First-principles data

ScVWO7 [P1]
functional: r2SCAN+rVV10
formation energy per atom: -2.79 eV atom⁻¹

Mn2 N1 Na1 S1 [P4mm]
functional: r²SCAN
net spin moment: 0.00 Bohr magnetons per atom

Ca3 Si8 W6 Y1 [P1]
functional: r²SCAN
net spin moment: 0.00 Bohr magnetons per atom

Cr1 Dy1 O3 [Pnma]
functional: r2SCAN+U
remark: 4f moments left out
highest magnetic moment on any atom: 2.37 Bohr magnetons
μ_0M_s: 0.00 T
ferromagnetic stabilization energy relative to the lowest competing magnetic order: -25 meV per magnetic atom
experiment: ordered moment 9.6 μB (orthorhombic perovskite, for Dy, neutron diffraction)

Ga3 Se4 [Pnma]
functional: r2SCAN+rVV10
formation energy per atom: -0.67 eV atom⁻¹

C2 Ta5 Zr1 [Pm]
functional: r²SCAN
V/N: 15.5 Å^3/atom

C4 Co1 Sc3 [Immm], (0 0 1) surface plane
functional: r²SCAN
surface energy: 1.95 J m-2

Er1 Ni2 O5 Sc1 [P-1]
functional: r2SCAN+U
remark: 4f moments left out
highest magnetic moment on any atom: 1.67 Bohr magnetons
μ_0M_s: 0.00 T
ferromagnetic stabilization energy relative to the lowest competing magnetic order: -51 meV per magnetic atom